First-principles data

formula; case; functional; remark; reaction energy per molecule (from the uncoated surface and the gas, negative if favourable) [eV]; reaction energy per area (from the uncoated surface and the gas, negative if favourable) [eV/nm²]
pristine (101) face of TiO2 in the anatase structure; ordered monolayer of the alcohol C18H38O (R-OH → RO* + H*, R = octadecyl, H* on a surface anion), 2.58 molecules/nm², 1 per cell; rev-vdW-DF2; "not checked against measurements; protons moved, so the layer isn't quite the equation's product"; -2.40; -6.2
(111) face of bare copper; ordered monolayer of the thiol C2H6S (R-SH → RS* + ½ H2, R = ethyl), 4.55 molecules/nm², 1 per cell; rev-vdW-DF2; "not checked against measurements; without the metal adatoms that real thiolates bind"; -1.20; -5.5